First-principles data

[r2SCAN meta-GGA] hexagonal SiC (4H, P6₃mc) with 3.0×10²¹ Al atoms/cm³ occupying 6.25% of the C positions, periodic supercell, dopant charge state q = 0, h site next to 4 Si, undoped r2SCAN cell parameters, site point group 3m, SOC not included (remark: not checked against measurements; another form is close in energy, and other methods may prefer it; the conduction band edge is ill-defined): dopant-induced energy shift of the lowest level arising from conduction-band-edge splitting in the majority-spin channel = -1.818 eV, spectral weight of the lowest majority-spin level of the split conduction band minimum = 8 %, change in energy on doping of the second-lowest component of the split majority-spin conduction band edge = -0.440 eV, spectral weight of the second-lowest level into which the conduction band edge splits (majority spin) = 10 %, shift on doping of the third-lowest level into which the conduction band edge splits (majority spin) = -0.166 eV, spectral weight of the third-lowest level into which the conduction band edge splits (majority spin) = 28 %
[r2SCAN meta-GGA] SiGe (F-43m) with C replacing 3.7% of the Ge atoms (8.7×10²⁰ cm⁻³), ordered alloy, periodic dopants in charge state q = 0, undoped lattice parameters from r2SCAN, w/o SOC (remark: not checked against measurements): conduction band edge shift ΔEc on doping (lowest split level) = -0.062 eV, spectral weight of the lowest level of the split conduction band edge = 83 %, shift of the second-lowest split CBM level upon doping = 0.079 eV, unfolding weight of the second CBM sublevel in order of increasing energy = 11 %
[TASK on r2SCAN geometries] GaAs (F-43m) with Sn replacing 3.12% of the Ga atoms (6.9×10²⁰ cm⁻³), periodic dopants in the neutral charge state, lattice vectors of the r2SCAN-relaxed undoped host, spin-orbit effects omitted (remark: not checked against measurements): conduction band edge shift ΔEc on doping (lowest split level) = -0.120 eV, spectral weight of the lowest level of the split conduction band edge = 81 %, shift of the second-lowest split CBM level upon doping = 0.101 eV, unfolding weight of the second CBM sublevel in order of increasing energy = 18 %
[HSE06 on r2SCAN geometries] 4H-SiC (P63mc) with Te on 2.08% of the Si sites (1.0×10²¹ cm⁻³), periodic array of neutral dopants, site beside 4 C (hexagonal), at the undoped r2SCAN lattice, site symmetry 3m, no spin-orbit coupling (remark: not checked against measurements; another form is close in energy, and other methods may prefer it; the conduction band edge is ill-defined): conduction band edge shift ΔEc on doping (lowest split level) = -1.413 eV, spectral weight of the lowest level of the split conduction band edge = 10 %, shift of the second-lowest split CBM level upon doping = -0.053 eV, unfolding weight of the second CBM sublevel in order of increasing energy = 64 %, shift ΔE of the third-lowest CBM-derived level upon doping = 0.030 eV, spectral weight of the third-lowest level into which the conduction band edge splits = 18 %
[TASK on r2SCAN+rVV10 geometries] 2H-MoS₂ (P63/mmc) with 12.5% of the Mo atoms replaced by Nb (2.3×10²¹ cm⁻³), periodically doped bulk layered solid, neutral dopants, cell held at the pristine r2SCAN+rVV10 size and shape, no spin-orbit interaction (remark: not checked against measurements): conduction band edge shift ΔEc on doping (lowest split level) = 0.072 eV, spectral weight of the lowest level of the split conduction band edge = 69 %, shift of the second-lowest split CBM level upon doping = 0.137 eV, unfolding weight of the second CBM sublevel in order of increasing energy = 18 %
[LAK on r2SCAN geometries] Sb-substituted InGaZnO₄ (R3m, 11.1% of the Ga sublattice, 1.4×10²¹ cm⁻³), periodically doped crystal, Ga and Zn segregated by layer, neutral dopants, cell held at the pristine r2SCAN size and shape, no spin-orbit interaction (remark: not checked against measurements; the conduction band edge is ill-defined): conduction band edge shift ΔEc on doping (lowest split level) = -0.764 eV, spectral weight of the lowest level of the split conduction band edge = 66 %, shift of the second-lowest split CBM level upon doping = 0.926 eV, unfolding weight of the second CBM sublevel in order of increasing energy = 33 %
[LAK on r2SCAN geometries] 4H-SiC (P63mc) with Sn on 6.25% of the Si sites (3.0×10²¹ cm⁻³), periodic array of neutral dopants, site beside 4 C (hexagonal), at the undoped r2SCAN lattice, site symmetry 3m, no spin-orbit coupling (remark: not checked against measurements; another form is close in energy, and other methods may prefer it): conduction band edge shift ΔEc on doping (lowest split level) = -0.099 eV, spectral weight of the lowest level of the split conduction band edge = 24 %, shift of the second-lowest split CBM level upon doping = 0.049 eV, unfolding weight of the second CBM sublevel in order of increasing energy = 48 %, shift ΔE of the third-lowest CBM-derived level upon doping = 0.219 eV, spectral weight of the third-lowest level into which the conduction band edge splits = 15 %
[r2SCAN meta-GGA] W-substituted InGaZnO₄ (R3m, 25% of the Ga sublattice, 3.1×10²¹ cm⁻³), layered Ga/Zn ordering, periodically repeated neutral impurities of Cs symmetry, r2SCAN lattice of the pure host crystal, spin-orbit coupling not included (remark: not checked against measurements; another form is close in energy, and other methods may prefer it; its carriers are neither clearly free nor bound; the conduction band edge is ill-defined): dopant-induced energy shift of the lowest level arising from conduction-band-edge splitting in the majority-spin channel = -0.257 eV, spectral weight of the lowest majority-spin level of the split conduction band minimum = 76 %, change in energy on doping of the second-lowest component of the split majority-spin conduction band edge = 0.982 eV, spectral weight of the second-lowest level into which the conduction band edge splits (majority spin) = 13 %